First-principles data

r2SCAN+rVV10 gives a surface Ga atom (bonded to 3 O, and to Cl of the adsorbate; 0.1 Å above the adsorbate-free surface's top heavy atom; one of 2 alike) beside the adsorbed product of the step TiCl4 → TiCl3* + Cl* on bare β-Ga2O3(010) (coverage 0.73 per nm²) (remark: the surface is metastable, as it has a lower form; the product may have lower forms) a smallest bond length d(Ga–O) of 1.75 Å, a d_max(Ga–O) of 1.91 Å and a bond length between surface Ga and adsorbate Cl of 2.25 Å.